HSE06 predicts that the titanium-yttrium pair (Ti_Al–Y_Al) in wurtzite aluminum nitride (P6_3mc) (charge -1, spin 1, about Cs symmetry, nucleus: Al with 4 N at 1.81 to 1.92 Å, 3.32 Å from the atom with the most spin, mean of 2 alike) (remark: the isotropic part lacks core polarization) has a smallest-magnitude principal value of the ²⁷Al hyperfine tensor of 8.11 MHz, a principal ²⁷Al hyperfine coupling of second-largest magnitude of 8.27 MHz and a principal ²⁷Al hyperfine coupling of largest magnitude of 10.1 MHz. HSE06 predicts that Si on Al's site in theta-Al2O3 (C2/m) (charge 0, spin 1/2, on the Al site with 4 O at a mean 1.77 Å, about C1 symmetry, nucleus: Al with 6 O at 1.82 to 2.01 Å, 3.28 Å from the atom with the most spin) (remark: this charge is never the stable one; the isotropic part lacks core polarization) has a smallest-magnitude principal value of the ²⁷Al hyperfine tensor of 79.5 MHz, a principal ²⁷Al hyperfine coupling of second-largest magnitude of 79.5 MHz and a principal ²⁷Al hyperfine coupling of largest magnitude of 90.7 MHz.